Simulation summary

Crystal, Symmetry, Theory, Result
orthorhombic SrZnIn, #62, r²SCAN, bare intraband plasma frequency ħω_p 3.53 eV; lowest bare plasma energy over all polarisations 2.89 eV; first (lowest) plasmon energy 10.92 eV; −ε′/ε″ (633 nm) 0.15; solar absorptance αs (opaque) 42 %; visible light transmittance of a 10 nm film 23 %
TlAgFeCl5, C2/c, r2SCAN+U+rVV10, electron occupation of the 6s subshell per thallium atom 2.0; normalized first moment of the occupied Tl 6s projected density of states about the VBM -3.80 eV; electron occupation of the 6p subshell per thallium atom 0.7; electron occupation of the 4d subshell per silver atom 9.8; normalized first moment of the occupied Ag 4d projected density of states about the VBM -2.12 eV; electron occupation of the 3d subshell per iron atom 5.9
orthorhombic ytterbium dibromide (YbBr₂), #60, r2SCAN+rVV10, electron DOS mass mde 0.30 m₀; 300 K effective density of conduction-band states NC 4.1e+18 per cm³; splitting between the lowest and second-lowest conduction bands 0.30 eV; hole density-of-states effective mass 38 m₀; effective density of states for holes at T = 300 K 5.9e+21 per cm³; energy offset between the first and second valence bands 0.00 eV
hexagonal YZn₃N₃, #194, r²SCAN, r²SCAN bandgap excluding SOC 0.94 eV